{"compound": "InB5P3Sb3", "space_group": "P3m1", "method": "LDA", "formation energy [eV/atom]": 0.09}